DFT results

formula, case, method, remark, ⟨d_bond⟩ in cation layer 7 from the higher-E_vac face [Å], ⟨d_bond⟩ in cation layer 8 from the higher-E_vac face [Å]
"substrate-free Hf0.5Zr0.5O2 film 8 cation layers thick, cut parallel to the (112) plane of the tetragonal P42/nmc crystal", "indexed on a 3.6 × 3.6 × 5.2 Å cell, Hf and Zr in alternate planes, with 3 HCl taken up on each face per 37 Å² cell", r2SCAN+rVV10, not checked against measurements; it may have no barrier to the lower form; sensitive to the arrangement of H; only metastable, 2.144, 2.212